TaW<sub>3</sub>S<sub>4</sub>Se<sub>4</sub> [P3m1], neutral Ta-on-W antisite defect (TaW) (next to 6 Se), 36-atom cell, from the pure elements by PBE+D3(BJ) => formation energy -0.54 eV
BSb [F-43m], (110) surface, 9.3 Å film by r²SCAN+rVV10 => electron affinity 4.56 eV
trigonal elemental selenium, Sb substitutional (SbSe), under +1.6% of biaxial strain in the (0001) plane, 3.7% Sb by LDA (remark: doubtful) => net spin moment of the cell 0.000 μB, largest spin moment on one atom 0.000 μB
elemental lead, thin film exposing the (0001) face, about 12 Å thick by MS2 => work function 3.86 eV
(10-10)-oriented TiCrSb<sub>2</sub> surface [P-3m1], 14.0 Å film by PW91 => magnetic moment 0.63 μB per atom
TiGaCl<sub>6</sub>, 2D slab by r²SCAN => electron affinity 5.25 eV
Ga4AlP2As3 [Cm] by LDA => volume 21.2 Å³ per atom
alpha-diantimony tritelluride by LDA (remark: doubtful: the gap is so narrow that the bands may be crossed or inverted) => calculated band gap 0.06 eV; vs measured: band gap = 0.3 eV (rhombohedral)
ZrTiN<sub>2</sub> [P4/mmm], O-on-N substitution (ON) (next to 4 Ti and 2 Zr), 25% O by r²SCAN+rVV10 => density of states within about 0.4 eV of the Fermi level 0.509 states/eV per atom
(100)-oriented CoCdAs surface [P4/nmm], 8.0 Å film by PBEsol => calculated band gap 0.00 eV
MoReS<sub>4</sub> [C2/m], 2D slab, 1 layer by r²SCAN+D3(BJ) => density of states within about 0.2 eV of the Fermi level 0.536 states/eV per atom
(11-20)-oriented KYS<sub>2</sub> surface [R-3m], 8.1 Å film by HSE06@PBE => electron affinity 1.72 eV
ZrTi<sub>3</sub>Si<sub>8</sub> [Amm2] by r²SCAN => density of states within about 0.4 eV of the Fermi level 0.265 states/eV per atom
BaCdSbF [P4/nmm], (100) surface, 9.3 Å film by HSE06@PBE => electron affinity 2.21 eV
Ga<sub>3</sub>Al<sub>3</sub>N<sub>3</sub>As<sub>2</sub>P [P31m], Si-on-Ga substitution (SiGa) (3-fold site), 1 in 9 by r²SCAN+D4 => density of states within about 0.4 eV of the Fermi level 0.106 states/eV per atom
Li<sub>2</sub>MnV<sub>3</sub>O<sub>8</sub> [R3] by PBE => lattice constant a 5.795 Å, lattice constant c 14.81 Å
(001)-oriented silver diphosphide surface [P2<sub>1</sub>/c], 14.2 Å film by PBEsol => surface energy 1.10 J/m²
Bi2Sb2SeTe5 [Pm] by GLLB-SC => hole mass (harmonic mean over directions) 0.087 m_e
Nb2C [P-3m1], (11-20) surface, 4.7 Å film by LDA (remark: doubtful: it includes the strain energy of another functional's geometry) => surface energy 3.45 J/m²
Co<sub>2</sub>PdNi [Pmmm] by SevenNet-0 (machine-learned potential) => lowest optical phonon at the zone centre (negative if imaginary) 96.74 cm⁻¹
TaTi [Pm-3m] by rev-vdW-DF2 => density of states within about 0.2 eV of the Fermi level 2.057 states/eV per atom, mean Fermi velocity 3.628 10⁵ m/s
(100)-oriented TaNbAsP surface [Imm2], 8.4 Å film by PBEsol => density of states within about 0.2 eV of the Fermi level 0.613 states/eV per atom
NaLi<sub>7</sub>O<sub>4</sub> [P-43m], Cd-on-Na substitution (CdNa), 1 in 4 by LAK => net spin moment of the cell 1 μB, largest spin moment on one atom 0.194 μB
sudburyite (palladium monoantimonide), (11-20) surface, 8.1 Å film by revPBE (remark: doubtful: it includes the strain energy of another functional's geometry) => surface energy 0.60 J/m²
YRe<sub>2</sub>GeC [Cmcm] by PBEsol => density 11.49 g/cm³, mean distance to the nearest neighbour 2.201 Å, lattice constant a 3.958 Å, lattice constant b 10.79 Å, lattice constant c 7.388 Å, mean distance from Ge to its 6 nearest neighbours 2.510 Å
Mg<sub>4</sub>CdO<sub>5</sub> [Immm] by LDA => lowest optical phonon at the zone centre (negative if imaginary) 106.6 cm⁻¹, mean electronic relative permittivity 3.672, long-wavelength refractive index (mean over directions) 1.916
(100)-oriented SnSi<sub>3</sub> surface [P2/m], 17.1 Å film, hydrogen-capped by HSE06@PBE => ionization energy 4.63 eV
(11-20)-oriented CoPtNi surface [P3m1], 6.6 Å film by PBEsol => calculated band gap 0.00 eV
(001)-oriented BaSiN<sub>2</sub> surface [Cmce], 3.8 Å film by PBEsol => ionization energy 2.90 eV
SnGeO<sub>4</sub> [Pmn2<sub>1</sub>] by PBE => calculated widest gap near the Fermi level 0.747 eV, calculated gap between filled and empty levels 0.747 eV
Cd [I4/mmm], (001) surface, 7.2 Å film by PBEsol => calculated band gap 0.00 eV; vs measured: bulk Cd (P63/mmc): band gap = 0 eV (a metal, no gap)
TiTaRu2 [Pmma], (100) surface, 8.9 Å film by PBE => surface energy 2.18 J/m²